| Formula | Symmetry | Theory | Shear modulus [GPa] | E-modulus [GPa] |
|---|---|---|---|---|
| alpha-BiB3O6 | C2 | r²SCAN | 32 | 79 |
| Cr2FeC2 | Cmcm | r²SCAN | 125 | 311 |
| Hf₄TlC₂Bi₃ | P3̄m1 | r²SCAN | 26 | 67 |
| CsSc₄SiTe₄ | R3̄m | r2SCAN+rVV10 | 32 | 79 |
| ScMo3 | Fm-3m | r²SCAN | 59 | 160 |
| TaNiGa | Cmcm | r²SCAN | 111 | 283 |
| LaReOsSi2 | I-4m2 | r²SCAN | 59 | 155 |
| Ga₂Ge₂O₇ | C2/m | PBEsol | 57 | 151 |
| chalcopyrite-type CuPN₂ | - | r²SCAN | 108 | 279 |
| Zr2IrPtAuHg | Amm2 | r²SCAN | 61 | 162 |
| Na₂TlInSeS₃ | R3m | r²SCAN | 26 | 66 |
| Zr₈TiNbZn₂Sb₄ | C2 | r2SCAN+rVV10 | 54 | 140 |
| NiGaF7 | P21/c | r2SCAN+rVV10 | 27 | 65 |
| Bi₁₂SnO₂₀ | I23 | r²SCAN | 34 | 85 |
| Co₃IrPt₄ | P3̄m1 | r²SCAN | 70 | 191 |
| Ag₂Pd₂O₇ | Fd3̄m | PBEsol | 74 | 196 |